Simulation summary

[r2SCAN+rVV10] anatase TiO2 (100) (bulk I41/amd, free-standing slab, 8 cation layers), (2×1) surface cell of 72 Å², 7 H2O adsorbed per side (remark: not checked against measurements): spacing between cation layers 1 and 2 (counted from the surface, mean of both faces) = 1.838 Å, spacing between cation layers 2 and 3 (counted from the surface, mean of both faces) = 1.931 Å, spacing between cation layers 3 and 4 (counted from the surface, mean of both faces) = 1.862 Å, spacing between cation layers 4 and 5 (counted from the surface, mean of both faces) = 1.913 Å
[r²SCAN] amorphous Ga2O3 (a-Ga2O3), O atom (bonded to 3 Ga; 3.11 Å from the defect) at an O vacancy (charge 0; the missing O was bonded to 3 Ga; nearest metals Ga at 1.3 Å, Ga at 1.7 Å, Ga at 3.0 Å, Ga at 3.2 Å and Ga at 3.3 Å) (remark: not checked against measurements; a learned potential made the glass; includes a lasting rearrangement of the glass; with the core hole its sign may differ): initial-state O 1s binding-energy shift (relative to its element's mean in the defect-free film) = 0.35 eV, initial-state O 1s binding-energy shift (relative to the same atom without the defect) = -0.37 eV